Compound, System, Method, Remark, Result
amorphous 4:1:1 indium-gallium-zinc oxide, "O atom (bonded to 3 In and 1 Zn at 2.08 to 2.27 Å), defect-free, quenched sample 5", DFT-r2SCAN, such values missed their lab check; a learned potential made the glass, ¹⁷O NMR quadrupolar coupling parameter C_Q -2.19 MHz; η_Q 0.38
amorphous In-Zn-O with In:Zn = 5:1, "O atom (bonded to 4 In; 3.31 Å from the defect) at interstitial H (charge -1; as H on metal; nearest metals Zn at 1.8 Å, In at 2.0 Å, In at 3.3 Å, In at 3.3 Å and In at 3.4 Å)", HSE06 on r2SCAN geometries, such values missed their lab check; a learned potential made the glass; usually not the lowest form at this charge, ¹⁷O NMR quadrupolar coupling parameter C_Q -2.10 MHz
amorphous In-Ga oxide (In:Ga = 1:5), "O atom (bonded to 1 In and 2 Ga; 3.96 Å from the defect) at an O vacancy holding one H (charge -1; as H on metal; the missing O was bonded to 1 In and 2 Ga; nearest metals Ga at 1.7 Å, In at 1.9 Å, Ga at 2.1 Å, Ga at 3.1 Å and Ga at 3.6 Å)", DFT-r2SCAN, "not checked against measurements; a learned potential made the glass; metals trap two of the electrons, and in HSE06 such forms are almost never as stable as charge +1; without the cell's charged background, about 0.2 eV higher per unit of positive charge; with the core hole its sign may differ", O 1s BE shift (initial state only) vs. mean O BE of the defect-free film -0.17 eV; initial-state oxygen 1s core-electron binding energy minus that of the same atom without the defect 0.04 eV
diffusion of the pair of substitutional Cu and a vacancy on Al sites along the Σ3 (112)[1-10] symmetric tilt grain boundary in L12 Al3Sc, -, DFT-PBEsol, not checked against measurements, segregation energy referenced to the identical defect in bulk Al3Sc (negative values favor segregation) -0.26 eV
In on W's site in amorphous W2C, mean over sites, RPBE on r2SCAN geometries, not checked against measurements; a learned potential made the glass, energy of substitution with In and W chemical potentials taken from the bulk elements 1.95 eV
pristine AlN(10-10), "band of the Al-O stretch of O bonded to Al and Mo (mixed with the Mo-O stretch of O bonded to Al and Mo; one mode per cell) at the reacting site after the step MoO2Cl2 → MoO2Cl* + Cl*, 0.9 nm² cell", DFT-PBEsol, the product may have lower forms, band position (harmonic approximation) 651 1/cm
adsorbate-free Cu(111), "band of the antisymmetric Cu-O stretch of O bonded to three Cu (2 modes per cell) at the reacting site after the step MoO2Cl2 → MoOCl2* + O*, 0.9 nm² cell", rev-vdW-DF2, such values missed their lab check in r2SCAN+rVV10; the product may have lower forms, intensity-weighted mean harmonic frequency 418 1/cm
gas-phase reaction MoH2Cp2 + SiH(OSiH3)3 → MoH(Si(OSiH3)3)Cp2 + H2, second reactant: a molecular model of a hydride; surface modeled: silica, ωB97X-D3(BJ), -, internuclear separation of the reacting Mo–H bond in the first reactant 1.67 Å; MBO of the reacting Mo–H bond in reactant 1 0.84; Hirshfeld charge of Mo in the first reactant 0.35 e; H–Si interatomic distance for the bond undergoing reaction in the second reactant 1.47 Å; Mayer bond order (MBO) of the reactive H–Si bond in the second reactant 0.97
reaction Pt(CH3)3(Cp)* → Pt(cyclo[CCHCHCHCH])(CH3)3* + H* on Si-terminated PtSi(011) (axes b < a < c) precovered with 3.8 CH3 per nm², 1.58 nm² cell, harmonic transition-state theory on RPBE//rev-vdW-DF2, "may be too fast, as any rise to the separated fragments isn't counted; the reactant is unbound in this method, so this means little", log10 of the forward rate coefficient in s⁻¹ at 200 °C 2.6; log10 of the forward rate coefficient in s⁻¹ at 300 °C 4.6; log10 of the forward rate coefficient in s⁻¹ at 400 °C 6.0
borosilicate glass with an atomic ratio B:Si = 4:15 (modeled as Si30B8O72), "reaction Si-O + H2 → Si-H + H-O of one molecule with one Si-O bond, at one 1.63 Å bond picked as typical, with the attacked Si bonded to 4 O, and the leaving O to 2 Si at an angle of 124° to the bond, with the molecule beside it, before it reacts", r2SCAN+rVV10, the glass is a bond-switching model, interatomic distance from the attacked Si center to the leaving-group O 1.63 Å; internuclear distance r between the target silicon and the molecule's hydrogen atom that attacks it 5.29 Å; distance d(H–H) between the molecule's attacking atom and the atom being transferred 0.75 Å; distance d(O–H) between the leaving and transferred atoms 4.62 Å
wurtzite GaN with P on 2.08% of the anion sites, "stress-free, Ga48PN47 cell, single domain", DFT-HSE06, the same calculation in r2SCAN+rVV10 missed its lab check, "piezoelectric charge constant d33 2.5 pm/V; piezoelectric charge constant d31 -1.3 pm/V; piezoelectric charge constant d15 -2.9 pm/V; effective piezoelectric coefficient d33,f of a clamped film along c 1.86 pm/V"
amorphous 3:2:1 indium-gallium-zinc oxide, "Ga atom (bonded to 4 O; 3.55 Å from the defect) at an O vacancy holding two H (charge +2; as one H on metal and a hydroxyl; the missing O was bonded to 2 In and 2 Ga; nearest metals Ga at 1.7 Å, In at 2.3 Å, In at 2.4 Å, Ga at 2.6 Å and In at 3.5 Å)", HSE06 on r2SCAN geometries, such values missed their lab check; a learned potential made the glass, C_Q (e²qQ/h) of ⁷¹Ga -35.3 MHz